HSE12s gives Sc6IrAs2 (space group P-62m) a DOS within ~0.2 eV of EF of 0.870 states/eV per atom. DFT (LDA) gives the (100) facet of IrIn2 (space group I4/mcm) (t_film = 12.8 Å) a DOS within ~0.2 eV of EF of 0.535 states/eV per atom. optB86b-vdW predicts that a thin film exposing the (001) face of WAl (~12 Å slab cut parallel to {100} of the cubic parent structure, with Si occupying the outermost Al sites) has a DOS within ~0.2 eV of EF of 0.411 states/eV per atom. WC predicts that the (10-10) surface of Zr2V3Pt (space group P63/mmc) (8.8 Å film) has a DOS within ~0.2 eV of EF of 1.344 states/eV per atom. DFT (r2SCAN) gives MgZrRuRh (space group F-43m) a DOS within ~0.2 eV of EF of 0.571 states/eV per atom and a mean magnitude of the group velocity on the Fermi surface of 5.452 10⁵ m/s. hybrid DFT (HSE06) gives the (10-10) facet of La2PtAs2 (space group P63/mmc) (t_film = 11.3 Å) a DOS within ~0.2 eV of EF of 0.208 states/eV per atom. r2SCAN+rVV10 gives the (10-11) facet of W7Ni6 (space group R-3m) (t_film = 8.1 Å) a DOS within ~0.2 eV of EF of 0.947 states/eV per atom. DFT (PBEsol) gives the (100) facet of Y2Ni2Cu3 (space group C2/m) (t_film = 8.8 Å) a DOS within ~0.2 eV of EF of 0.581 states/eV per atom. r2SCAN+D3(BJ) predicts that the (101) facet of Y5PdIn4 (space group P4/mmm) (t_film = 13.8 Å) has a DOS within ~0.2 eV of EF of 0.736 states/eV per atom. optPBE-vdW gives the (100) facet of Pd6CuAs (space group I4/mmm) (t_film = 10.1 Å) a DOS within ~0.2 eV of EF of 0.730 states/eV per atom. DFT (PBEsol) gives the (11-20) facet of Hf2GaN (space group R-3m) (t_film = 4.8 Å) a DOS within ~0.2 eV of EF of 0.512 states/eV per atom. vdW-DF2 gives the (010) facet of TiCoNi2Al2 (space group Cmmm) (t_film = 12.4 Å) a DOS within ~0.2 eV of EF of 0.489 states/eV per atom. r2SCAN+SOC gives Ta2AlC MAX phase (space group P63/mmc) a DOS within ~0.2 eV of EF of 0.331 states/eV per atom. HSE06+D3(BJ) predicts that a 2D sheet of PdSnSe3 (space group P21/m) (2 ML) (remark: doubtful: the k-mesh, or the interpolation on it, may be too coarse) has a DOS within ~0.2 eV of EF of 0.275 states/eV per atom. hybrid DFT (HSE06) gives the (001) facet of PdNi2B (space group Cmcm) (t_film = 13.3 Å) a DOS within ~0.2 eV of EF of 0.362 states/eV per atom. DFT (r2SCAN) gives a thin film exposing the (10-10) face of SmCd2 (thickness t ≈ 9 Å) a DOS within ~0.2 eV of EF of 1.555 states/eV per atom, a near-EF spin polarization of 57.88 % and a maximum local spin moment of 5.598 μB. DFT (LDA) predicts that the (10-10) facet of Ti6In2O (space group P-3m1) (t_film = 20.3 Å) has a DOS within ~0.2 eV of EF of 1.231 states/eV per atom. DFT (PBEsol) predicts that Y2SnC (space group P63/mmc) has a DOS within ~0.2 eV of EF of 0.399 states/eV per atom, an isotropic shear modulus μ (Hill approximation) of 51.57 GPa, an E_VRH of 128.5 GPa, a C11 of 151.6 GPa, a C12 of 51.55 GPa and a C13 of 47.96 GPa. DFT (r2SCAN) gives the (100) facet of Sr2Ti2Bi2OF2 (space group I4/mmm) (t_film = 8.1 Å) a DOS within ~0.2 eV of EF of 0.365 states/eV per atom. DFT (r2SCAN) predicts that Ba2YS3 (space group P-3m1) has a DOS within ~0.2 eV of EF of 0.300 states/eV per atom. OFR2 gives LaPt (space group Fm-3m) a DOS within ~0.2 eV of EF of 0.539 states/eV per atom and a mean magnitude of the group velocity on the Fermi surface of 6.795 10⁵ m/s. DFT (PBEsol) gives the (010) facet of NbWMo4 (space group Cmm2) (t_film = 6.7 Å) a DOS within ~0.2 eV of EF of 0.923 states/eV per atom. DFT (r2SCAN) predicts that the (110) facet of AuAg3 (space group Cmcm) (t_film = 9.9 Å) has a DOS within ~0.2 eV of EF of 0.230 states/eV per atom. hybrid DFT (HSE06) predicts that the (110) surface of TaRu3Si2 (space group P4/mmm) (8.2 Å film) has a DOS within ~0.2 eV of EF of 0.361 states/eV per atom. hybrid DFT (HSE06) predicts that Ir2CoAl4 (space group R-3m) has a DOS within ~0.2 eV of EF of 0.422 states/eV per atom. DFT (PBEsol) gives the (101) facet of Sc2HfRu3 (space group P4/mmm) (t_film = 9.1 Å) a DOS within ~0.2 eV of EF of 0.817 states/eV per atom. hybrid DFT (HSE06) predicts that In5Te2Se2S (space group R3m) has a DOS within ~0.2 eV of EF of 0.357 states/eV per atom. WC predicts that the (100) facet of Zr2IrZn (space group P21/m) (t_film = 10.1 Å) has a DOS within ~0.2 eV of EF of 0.815 states/eV per atom. HISS predicts that a (010) film of Nb3MoRu2 (about 13 Å thick ({110} on the underlying cubic axes)) has a DOS within ~0.2 eV of EF of 0.477 states/eV per atom. DFT (PBEsol) gives the (101) facet of Ca4La2As3O2 (space group I4/mmm) (t_film = 4.4 Å) a DOS within ~0.2 eV of EF of 0.731 states/eV per atom. hybrid DFT (HSE06) predicts that the (100) facet of V2WCr3 (space group Cmmm) (t_film = 8.3 Å) has a DOS within ~0.2 eV of EF of 0.666 states/eV per atom. hybrid DFT (HSE06) predicts that a (100) film of BaZn2Sb2 (about 13 Å thick (on the ordered crystal's own axes), with Cd for the outermost Zn) has a DOS within ~0.2 eV of EF of 0.348 states/eV per atom.